Computed values

step from cyclo[CH(O)CHCHCHCHCHCHCH]* and O* (initial state) to cyclo[C(O)CHCHCHCHCHCHCH]* and OH* (final state) on the Cu(111) facet
functional: harmonic transition-state theory on rev-vdW-DF2
remark: this method missed its lab check on barriers
log10(k_f/s⁻¹) at 200 °C, per site at unit coverages: 4.4
log10(k_f/s⁻¹) at 300 °C, per site at unit coverages: 6.0
log10(k_f/s⁻¹) at 400 °C, per site at unit coverages: 7.1
log10 of the backward rate constant in site⁻¹ s⁻¹ at 300 °C and unit coverages: -4.5

gas-phase reaction GeH3(NiPr2) → GeH2 + HNiPr2
functional: CCSD(T)//PBE0-D3(BJ)
remark: not checked against measurements
one-step enthalpy of the transition state relative to the reactants at 298 K: 208.9 kJ/mol

heavily doped Si (Fd-3m) with B substituting for 1.85% of the host atoms (9.2×10²⁰ cm⁻³), periodically doped with neutral impurities, r2SCAN cell parameters from before doping
functional: r²SCAN
remark: not checked against measurements
calculated change in E_g due only to the lattice strain from the dopants: -0.027 eV

intermediate in the gas-phase ligand-exchange reaction NbCl5 + AlH(CH3)2 → NbHCl4 + Al(CH3)2Cl, singlet, with both the reactant and the product bonds
functional: ωB97M-V//ωB97X-D3(BJ)
remark: not checked against measurements
enthalpy change from the free reactants at 298 K: -138.9 kJ/mol

low-density non-crystalline InGaZnO4 (mass density 5.24 g/cm³), O atom (bonded to 1 In and 2 Ga; 3.30 Å from the defect) at an O vacancy holding one H (charge -1; as H on metal; the missing O was bonded to 1 Ga and 2 Zn; nearest metals Zn at 1.3 Å, Zn at 1.6 Å, Ga at 1.7 Å, In at 3.1 Å and Zn at 3.5 Å)
functional: r²SCAN
remark: not checked against measurements; a learned potential made the glass; metals trap two of the electrons, and in HSE06 such forms are almost never as stable as charge +1; without the cell's charged background, about 0.2 eV higher per unit of positive charge; with the core hole its sign may differ
initial-state chemical shift of the O 1s binding energy from its mean in the defect-free film: -0.18 eV
change in the atom's initial-state O 1s binding energy on introducing the defect: -0.34 eV

CHCF2 adsorbate on Ir(111)
functional: r2SCAN+rVV10//rev-vdW-DF2
remark: the same calculation in rev-vdW-DF2 missed its lab check
formation energy E_f with respect to gaseous CH4, HF and H2: 2.73 eV

tetragonal (P42/nmc) Hf0.5Zr0.5O2 with Sr on 3.12% of the cation sites and compensating vacancies on 1.56% of the O sites, clamped to the polar phase's (111) plane at +2% biaxial strain, in its own lowest orientation, one quasi-random Zr16Hf15SrO63 cell
functional: r2SCAN+rVV10
remark: the tetragonal cell is distorted, and is tetragonal only on average
O effective coordination number: 3.3
average bond length of O: 2.143 Å

CH3C(O)2CC(C)O* dissociation into CH3C(O)O* and CC(C)O* on Mo(110)
functional: optB88-vdW//rev-vdW-DF2
remark: the same calculation in rev-vdW-DF2 missed its lab check
forward activation barrier from the adsorbed reactant: 0.61 eV

electron-induced dipolar dissociation of gaseous GeH2Cl into H⁻ and GeHCl⁺
functional: ωB97M-V//ωB97X-D3(BJ)
remark: not checked against measurements
thermodynamic energy threshold E_thr at 0 K: 10.45 eV

dissociative ionization of gaseous TaOCl2 into TaCl2 + O⁺ + 2 e⁻ by electron impact
functional: ωB97M-V//ωB97X-D3(BJ)
remark: not checked against measurements; a ground state's spin is unsure
thermodynamic energy threshold E_thr at 0 K: 21.82 eV

zinc-blende gallium arsenide [F-43m], Al_i center
functional: DD-RSH-CAM + a hydrogenic model with r2SCAN's band mass
remark: a lower state may be missing; the guest may have taken a host atom's site; spin-orbit coupling matters here, and is left out; this method missed its lab check
ε(+1/0) − E_v: 1.57 eV
E_c − ε(+1/0): 0.00 eV

Ta(NH2)I4 adsorbed on the N-terminated (10-11) surface of ε-TaN
functional: optB88-vdW//rev-vdW-DF2
remark: the same calculation in rev-vdW-DF2 missed its lab check; some starts fell apart, so it may be short-lived
formation energy relative to Ta(s), HI(g), NH3(g) and H2(g): -9.34 eV